Simulation summary

With r2SCAN+rVV10, we obtain for Ti3Ir2NiInAl2 (Amm2) an average volume per atom of 15.2 A^3/atom.